Simulation summary

According to DFT-r2SCAN, a neutral Pt vacancy (next to 6 In, 4 Pd and 2 Pt) in PtPdIn (space group C2/m) (36-atom cell) has a mean radial displacement of the defect's first coordination shell (positive outward) of -0.026 Å and a largest displacement of a host atom of 0.068 Å.

According to HSE06+D3, a freestanding sheet of LaHCl2 (space group R3m) (3-layer slab) has a thickness between the outermost atoms of 16.79 Å and a mean spacing of neighbouring layers of 6.624 Å.

At the r2SCAN+D3(BJ)-ATM level, Hf8Al2C3N3 (space group P-3m1) shows an average DOS within approximately ±0.4 eV of the Fermi level of 0.240 states/eV per atom.

At the r2SCAN+SOC level, neutral H at an interstitial site in ZrTa2C3 (space group C2/c) (36-atom simulation cell, with respect to the elemental phases) (remark: doubtful: it includes the strain energy of another functional's geometry) shows a formation enthalpy of 1.72 eV.

According to PET-OMAD-S (machine-learned potential), RuRh3 (100) (space group I4/mmm) (5.7-Å-thick slab) has a surface energy σ of 2.76 J/m2.

At the DFT-r2SCAN level, ordered Mg0.2Cd0.4Zn0.4Se (11-20) (space group R3m) (4.1-Å-thick slab) shows a theoretical smallest direct gap of 2.685 eV.

According to rVV10, TiS5 (space group Cmcm) (remark: without LO-TO splitting) has a maximum zone-center phonon frequency (no LO-TO splitting) of 518 cm^-1.

At the SevenNet-0 (machine-learned potential) level, Mg4La2PtPd (010) (space group Amm2) (6.4-Å-thick slab) shows a surface energy σ of 0.75 J/m2.

According to HISS, SrMg2Rh2 (100) (space group P4/mbm) (7.8-Å-thick slab) has an average DOS within approximately ±0.2 eV of the Fermi level of 0.389 states/eV per atom.

According to MACE-MPA-0 (machine-learned potential), Ti5MnIr6 (space group P2/m) (remark: not the ground state) has a formation energy per atom of -0.78 eV atom⁻¹.

According to DFT-HSE06, YRuAl11 (space group P-1) has an average DOS within approximately ±0.4 eV of the Fermi level of 0.344 states/eV per atom.

According to BEEF-vdW, Cu7GaSi2 (100) (space group I4/mmm) (7.9-Å-thick slab) (remark: doubtful: it includes the strain energy of another functional's geometry) has a surface energy σ of 1.06 J/m2.

According to DFT-HSE06, Y2Rh5P2 (space group P4/mmm) has an average DOS within approximately ±0.4 eV of the Fermi level of 0.343 states/eV per atom.

At the DFT-HSE06 level, molybdenum disilicide (001) (space group Pnma) (8.4-Å-thick slab) shows an average DOS within approximately ±0.2 eV of the Fermi level of 0.174 states/eV per atom.

At the DFT-r2SCAN level, Ir4CoAl5 (110) (space group P4/mmm) (8.4-Å-thick slab) shows a magnetization M of 0.06 μ_B/atom.

At the DFT-r2SCAN level, In-site Y in thortveitite-type indium germanate (sublattice concentration 1/6) shows a unit cell dimension a of 6.756 Å, a b-axis length of 8.816 Å, a c lattice constant of 4.915 Å, a mean distance between the dopant and its 6 nearest neighbours of 2.313 Å and an atomic volume change ΔΩ/Ω0 of 0.440 %.

According to PET-MAD-S 1.6 (machine-learned potential), the (010) surface of Pd4BiAs3 (space group Imm2) (12.0 Å film) has a surface energy σ of 0.96 J/m2.

According to PET-OMat-S (machine-learned potential), Fe-site Al in CoFe (space group P-6m2) (sublattice concentration 1/18) (remark: doubtful: the cells may differ in a second way, such as a distortion that only some of them made, so their differences needn't come from the stated change) has a substitution energy of -1.41 eV.

According to DFT-HSE06, a neutral Ru vacancy in Ti3MoRuCo (space group P4mm) (24-atom cell) has an average DOS within approximately ±0.4 eV of the Fermi level of 0.608 states/eV per atom, an electron spin polarization in an energy window around EF of 5.35 %, a net spin magnetic moment per cell of 2.944 μB and a largest atomic spin magnetic moment of 1.661 μB.

At the DFT-PBEsol level, KNaBeGeCl6 (space group R3) (remark: doubtful) shows a c lattice constant of 20.46 Å.

At the DFT-r2SCAN level, Co-site Ir in CrCoPt2 (space group P4/mmm) (sublattice concentration 1/8) (remark: doubtful) shows an average DOS within approximately ±0.4 eV of the Fermi level of 0.819 states/eV per atom, an electron spin polarization in an energy window around EF of 28.46 %, a net spin magnetic moment per cell of 38.6 μB and a largest atomic spin magnetic moment of 3.030 μB.

According to HISS, ZrPd14Au (space group P4/mmm) has an average DOS within approximately ±0.4 eV of the Fermi level of 0.712 states/eV per atom.

According to DFT-PBEsol, Co11Pb5 (space group Pm-3m) has a K0 of 133 GPa.

According to r2SCAN+D3(BJ), a neutral Br vacancy defect in cesium bromodiiodide (space group Pnma) (32-atom simulation cell, with respect to the elemental phases) has a formation enthalpy of 1.67 eV.